Computed values

crystal  case  functional  remark  result
CH2F2 adsorbate on a bare α-Al2O3(0001) slab  coverage 0.73 per nm², intact  RPBE-D3//r²SCAN+rVV10  not checked against measurements  adsorbate binding energy Eb (more negative = stronger binding) -0.73 eV
CO on fluorinated TiO2(101) (anatase) carrying 5.2 terminal F and 5.2 bridging F per square nanometre  coverage 0.86 per nm², intact  ωB97M-V//r²SCAN+rVV10  not checked against measurements  adsorbate binding energy Eb (more negative = stronger binding) -0.15 eV
Pt(MeCp)Me3 adsorbed on β-Si3N4(0001) with 6.0 OH and 6.0 NH per nm²  coverage 0.67 per nm², intact  rev-vdW-DF2//r²SCAN+rVV10  not checked against measurements; the surface is metastable, as it has a lower form  adsorbate binding energy Eb (more negative = stronger binding) -0.55 eV
CH2CHCHCO adsorbed on Rh(111)  -  rev-vdW-DF2  this method missed its lab check  adsorption energy ΔE_ads (exothermic negative) -3.00 eV; ΔEf (vs. CH4(g), H2O(g), H2(g)) 3.42 eV
SiF2 adsorbed on Si(100)-(2×1), with one OH and one H on each dimer, and every OH on the same side of the row  coverage 0.85 per nm², intact  rev-vdW-DF2//r²SCAN+rVV10  not checked against measurements; at best metastable, as a reacted form is lower in r2SCAN+rVV10  adsorbate binding energy Eb (more negative = stronger binding) -0.89 eV
Hacac adsorbed on Co/Si-terminated CoSi(100)  Hacac: acetylacetone (enol)  optB88-vdW//rev-vdW-DF2  the same calculation in rev-vdW-DF2 missed its lab check  adsorption energy ΔE_ads (exothermic negative) -1.66 eV; ΔEf (vs. CH4(g), H2O(g), H2(g)) 3.57 eV
Ru(dmbd)(CO)3 adsorbed on Al-terminated RuAl(100)  dmbd: 2,3-dimethylbutadiene  optB88-vdW//rev-vdW-DF2  the same calculation in rev-vdW-DF2 missed its lab check  adsorption energy ΔE_ads (exothermic negative) -1.44 eV; reaction energy to form it from solid ruthenium and gaseous CH4, H2O and H2 9.43 eV
SiH4 adsorbed on fluorinated bixbyite Y2O3(111), with 3.1 bridging F per nm²  coverage 0.52 per nm², intact  RPA+rSE@PBEsol//r²SCAN+rVV10  not checked against measurements  adsorbate binding energy Eb (more negative = stronger binding) -0.58 eV
H2O adsorbate on Si-terminated RhSi(011) with the MnP structure (lattice axes b < a < c)  -  RPBE//rev-vdW-DF2  the same calculation in rev-vdW-DF2 missed its lab check  adsorption energy ΔE_ads (exothermic negative) -0.27 eV
SiBr4 adsorbed on hydroxylated m-HfO2(-111), 2.3 terminal + 2.3 bridging OH nm⁻²  coverage 0.76 per nm², intact  r²SCAN+rVV10  not checked against measurements; partly dissociated, with a bond stretched by over 18%; distant slab atoms move, so it may depend on the cell's size; at best metastable, as a reacted form is lower in r2SCAN+rVV10  adsorbate binding energy Eb (more negative = stronger binding) -1.75 eV
Cr(CO)6 adsorbed on Ir(111)-(2×2)-O with 0.25 ML O in fcc hollows  coverage 0.98 per nm², intact  r²SCAN+rVV10  not checked against measurements; at best metastable, as a reacted form is lower in r2SCAN+rVV10  adsorbate binding energy Eb (more negative = stronger binding) -0.78 eV
CH3OH adsorbed on N-terminated ε-TaN(10-11)  -  rev-vdW-DF2  this method missed its lab check  adsorption energy ΔE_ads (exothermic negative) -1.49 eV; ΔEf (vs. CH4(g), H2O(g), H2(g)) -0.31 eV
BiPh3 adsorbed on α-cristobalite SiO2(101) with 4.9 single silanols per nm²  coverage 0.61 per nm², intact  RPBE-D3//r²SCAN+rVV10  the same calculation in r2SCAN+rVV10 missed its lab check  adsorbate binding energy Eb (more negative = stronger binding) -1.04 eV
HCl adsorption on GaN(0001) covered by NH2 on 0.75 and NH3 on 0.25 of the top Ga atoms  coverage 0.95 per nm², intact  HSE06-D3//r²SCAN+rVV10  not checked against measurements; the slab has an unscreened polarization field; at best metastable, as a reacted form is lower in r2SCAN+rVV10  adsorbate binding energy Eb (more negative = stronger binding) -0.16 eV
ZrCl4 adsorption on diamond(100)-(2 × 1) with both dimer atoms each bearing one H  coverage 0.99 per nm², intact  ωB97M-V//r²SCAN+rVV10  not checked against measurements  adsorbate binding energy Eb (more negative = stronger binding) -0.47 eV
WF6 adsorbed on bare β-Ga2O3(010)  coverage 0.73 per nm², intact  rev-vdW-DF2//r²SCAN+rVV10  not checked against measurements; the surface is metastable, as it has a lower form; at best metastable, as a reacted form is lower in r2SCAN+rVV10; a bond of the surface opens  adsorbate binding energy Eb (more negative = stronger binding) -1.97 eV